Computed values

Si2(CN2)N2 (Aea2) was studied in r2SCAN, where its energy above hull equals 85 meV/atom, its cohesive energy equals 5.93 eV/atom and its density equals 2.23 g/cm³.